Calculated properties

Task: estimate the optB88-vdW//rev-vdW-DF2 result for CH3CH(CH3)N adsorbed on the Ni (111) facet (remark: the same calculation in rev-vdW-DF2 missed its lab check).
Answer: energy of formation from CH4(g), NH3(g) and H2(g) 1.21 eV

Task: estimate the HSE06 + Boltzmann transport with a constant mean free path result for Zr2PbC (P63/mmc) (r2SCAN structure) (remark: the same calculation in r2SCAN missed its lab check; so anisotropic that a polycrystal's value can lie far from the mean).
Answer: single-band carrier concentration at 295 K from the absolute value of the mean RH 2.25 ×10²² cm⁻³ and Hall mobility at 295 K divided by the mean free path in nm 1.97 cm2/V·s

Q: What does ωB97M-V//ωB97X-D3(BJ) give for the gas-phase dissociation BCl(OEt) → BCl + OEt (remark: not checked against measurements; a structure keeps a stray imaginary mode)?
A: The bond dissociation energy (BDE) at 0 K is 3.99 eV.

Q: What does rev-vdW-DF2//r2SCAN+rVV10 give for the reaction 1/2 F2(g) → F(surface) on F adsorbed on clean TiN(100), coverage 11.2 nm⁻² (surface unit cell of 0.71 nm²) (remark: not checked against measurements; the slab may be too thin)?
A: The average reaction energy from zero to this coverage is -3.99 eV and the mean energy change of the reaction on going from 8.4 nm⁻² to this coverage is -3.79 eV.

Task: estimate the transition-state theory on r2SCAN+rVV10 result for one He atom in amorphous SiC:H with a hydrogen content of 42 at.% (simulation cell Si40C44H60) (diffusion bottleneck in one simulation cell, ring of 12 Si + 12 C, center 1.6 Å from the nearest unperturbed host atom, closest contact d(He–H) = 1.82 Å) (remark: not checked against measurements; the glass is a bond-switching model; uncertain by an order of magnitude or more; a real film may be far more permeable).
Answer: log10 permeability coefficient (mol m⁻¹ s⁻¹ Pa⁻¹) for that cell at 25 °C, dilute gas -24.5, log10 permeability coefficient (mol m⁻¹ s⁻¹ Pa⁻¹) for that cell at 200 °C, dilute gas -20.4 and log10 permeability coefficient (mol m⁻¹ s⁻¹ Pa⁻¹) for that cell at 400 °C, dilute gas -18.3

Task: estimate the HSE06 on r2SCAN geometries result for an O atom (neighbours Zn at 1.99 Å (which has 4 O), Zn at 2.04 Å (4 O), Zn at 2.08 Å (5 O), In at 2.20 Å (6 O); 2.51 Å from the defect) at interstitial H (charge -1; as H on metal; nearest metals Zn at 1.6 Å, Zn at 1.9 Å, In at 2.5 Å, Zn at 2.7 Å and In at 2.8 Å) in amorphous InGaZnO4 (cooled at 3 K/ps) (remark: such values missed their lab check; a learned potential made the glass; usually not the lowest form at this charge; includes a lasting rearrangement of the glass).
Answer: ¹⁷O NMR quadrupolar coupling parameter C_Q 2.48 MHz and electric field gradient asymmetry parameter 0.87

Q: What does a collision-limit estimate on CCSD(T)//PBE0-D3(BJ) give for the gas-phase reaction TeHEt → TeH + Et (remark: not checked against measurements; spin-orbit coupling is treated only roughly)?
A: The upper limit of log10 k∞ (k∞ in s⁻¹) at 200 °C is -5.9, the upper limit of log10 k∞ (k∞ in s⁻¹) at 300 °C is -1.8 and the upper limit of log10 k∞ (k∞ in s⁻¹) at 400 °C is 1.1.

Task: estimate the hybrid DFT (HSE06) result for N on O's site in amorphous In-Ga oxide (In:Ga = 1:2) (at an O site originally bonded to Ga at 1.86 Å, Ga at 1.87 Å, Ga at 2.06 Å) (remark: a learned potential made the glass; not checked against measurements, and a related check on crystals missed; one site in one model).
Answer: O vacancy filling energy relative to ½N2 (q = 0 empty, q = -1 filled, EF at the CBM, negative if exothermic) -0.15 eV and O vacancy filling energy relative to ½N2 (q = +2 empty, q = -1 filled, EF at the CBM, negative if exothermic) 0.17 eV